Compound & Space group & Method & Average electron effective mass [m_0] & measured \\
\hline
As$_{2}$Ga$_{5}$InP$_{4}$ & P1 & DFT-PBEsol & 0.11 & - \\
Rb3Ge3Br2ClI6 & Cm & PBE+D3(BJ) & 0.12 & - \\
4H-GaSe & - & GLLB-SC & 0.14 & GaSe (hexagonal, P63/mmc): electron mass 1.6 m_e (along c) \\
GeHf$_{4}$O$_{16}$SiSn$_{2}$ & P$\bar{4}$m2 & DFT-PBEsol & 0.47 & - \\